Calculated properties

Compound  Space group  Functional  Remark  Volume per atom [A^3/atom]
monoclinic Ge<sub>2</sub>PtSe<sub>2</sub>Te<sub>2</sub>  C2/m, no. 12  DFT-LDA  doubtful: it relaxed to a cell whose proportions differ from the given one's by over 8%  23.7
trigonal MgRh<sub>3</sub>In<sub>2</sub>  P-3m1, no. 164  r²SCAN+D3(BJ)-ATM  -  15.7
cubic NaRaIrH<sub>6</sub>  F-43m, no. 216  GGA-PBEsol  -  13.7
cubic Rb<sub>2</sub>MnI<sub>6</sub>  Fm-3m, no. 225  GGA-PBEsol  -  37.6